HSE gives InAcN2 (#194) a theoretical smallest valence-to-conduction band separation at the same k-point of 1.16 eV.

r²SCAN gives AlNaSe2 (#122) a formation energy ΔE_cp relative to the most competing phases of -61 meV per atom.

r²SCAN predicts that CsCl-type HgCa (#221) has a mass density of 7.55 g/cc, a formation energy ΔE_cp relative to the most competing phases of -86 meV per atom, an E_coh of 1.88 eV atom⁻¹ and a N(E_F) of 0.54 per eV per atom.

r2SCAN+rVV10 predicts that SnMgLi2Se4 (#31) has a theoretical Kane energy at the minimum direct band gap of 1.43 eV and a theoretical offset of the absorption edge above E_g of 0.10 eV.

r²SCAN gives AlZn3La (#119) a theoretical band gap E_g of 0.0 eV.

r²SCAN predicts that perovskite AlTi3C has a mass density of 4.19 g/cc, a formation energy ΔE_cp relative to the most competing phases of -15 meV per atom, an E_coh of 5.72 eV atom⁻¹ and a N(E_F) of 0.53 per eV per atom.

r²SCAN predicts that MnTi2B2 (#127) has an electrical resistivity of a square nanowire 8 nm wide at 300 K (r2SCAN) of 21.7 μΩ·cm.

r²SCAN predicts that PtIrLu2 (#225) has a ρ_ph(300 K) along the best-conducting direction (r2SCAN) of 6.22 μΩ·cm, a resistivity anisotropy ρ_max/ρ_min (r2SCAN) of 1, a phonon-limited resistivity at 77 K from the Ziman formula (r2SCAN) of 1.38 μΩ·cm, a r2SCAN phonon-limited TCR at 300 K of 0.341 % per K, a Drude momentum relaxation time at T = 300 K calculated with r²SCAN of 17.8 fs and a r2SCAN plasma frequency of 6.65 eV.

HSE gives Zn3SeS2 (#160) a theoretical band gap E_g of 2.8 eV.

r2SCAN, averaged at 300 K predicts that Ga3O6B (#176) has an average hole effective mass of 6.80 m0.

r2SCAN+rVV10 gives InTe (P4/nmm) a magnetization M of 0.0 μB/atom.

r²SCAN gives HfTe (#129) a theoretical band gap E_g of 0.0 eV.

r²SCAN gives AlHoSmLi (#216) a mass density of 5.86 g/cc, a formation energy ΔE_cp relative to the most competing phases of 6 meV per atom and a N(E_F) of 0.69 per eV per atom.

r2SCANh predicts that Y2CaH4O2 (#44) has a volume per atom of 13 Å³ per atom.

r2SCAN+rVV10 gives SnBa3KSb (#26) (gap: G0W0, wavelength: 1064, thickness: 500) a theoretical Kane energy at the minimum direct band gap of 0.09 eV.

r²SCAN predicts that Sr2ZnN2 (I4/mmm) (temperature: 300, doping: 20) has a complexity factor (n-type, 10²⁰ carriers/cm³, 300 K) of 3.6, a best-to-worst-axis S²σ ratio at 300 K, at the electron concentration that maximises the best-axis S²σ of 2.8, a complexity factor (p-type, 10²⁰ carriers/cm³, 300 K) of 3.1 and a best-to-worst-axis S²σ ratio at 300 K, at the hole concentration that maximizes the best-axis S²σ of 339.9.